Computed values

* Ba$_{2}$Ag$_{4}$Ga$_{3}$Sn in P$\bar{4}$m2: r2SCAN permittivity at 633 nm (ε1) -11, permittivity at 633 nm (ε2) 16
* TlAl$_{2}$Br$_{8}$ in C2/m: r2SCAN+rVV10 energy of formation -1.1 eV/atom
* KFe$_{2}$Al$_{3}$Si$_{2}$O$_{10}$(OH)$_{2}$ in P1: r2SCAN+U net moment 0.0 μB/atom
* TlPbMn2Cl8 in P-3: r2SCAN+U+rVV10 hole mass (in the ab plane) 5.2 m_e, hole mass (along c) 3.1 m_e